DFT results

Calculations on neutral V_In (next to 4 As) in Ga₂In₄PAs₅ (C2) (36-site supercell, all Δμ = 0 relative to the elemental phases) with r2SCAN meta-GGA yield a ΔE_f of 3.6 eV.
Calculations on neutral Nᵢ in intermetallic Ti₆CuZn (P4/mmm) (32-site supercell, all Δμ = 0 relative to the elemental phases) with DFT (PBEsol) yield a ΔE_f of -2.8 eV.
Calculations on neutral Ruᵢ in strontium calcium ruthenium germanide SrCaRu₂Ge₂ (P4mm) (24-site supercell, all Δμ = 0 relative to the elemental phases) with PET-MAD-S 1.6 (machine-learned potential) yield a ΔE_f of 2.9 eV.
With r2SCAN meta-GGA, we obtain for a neutral Sn-on-Se antisite (site 3 of 3) in Pb5SnS3Se3 (Pm) (24-atom cell, from the pure elements) a ΔE_f of 2.6 eV.
Calculations on neutral V_Ti in intermetallic Ti₄CoBi₂ (C2/c) (28-site supercell, all Δμ = 0 relative to the elemental phases) with BEEF-vdW (remark: doubtful: it includes the strain energy of another functional's geometry) yield a ΔE_f of 1.8 eV.
With DFT (PBEsol), we obtain for neutral Rh_Ag in rhodium silver selenide Rh₂AgSe₄ (I4₁/amd) (28-site supercell, all Δμ = 0 relative to the elemental phases) a ΔE_f of 0.0 eV.
With r2SCAN+D3(BJ), we obtain for neutral Se_Ta in a sheet of tantalum selenide TaSe₂ (36-atom host supercell, Se-rich regime) (remark: doubtful: it includes the strain energy of another functional's geometry) a ΔE_f of 0.6 eV.
With GAM, we obtain for neutral V_Ta (site 2 of 2) in intermetallic TaPt (Pmma) (24-atom host supercell, Ta-rich regime) (remark: doubtful: it includes the strain energy of another functional's geometry) a ΔE_f of 2.9 eV.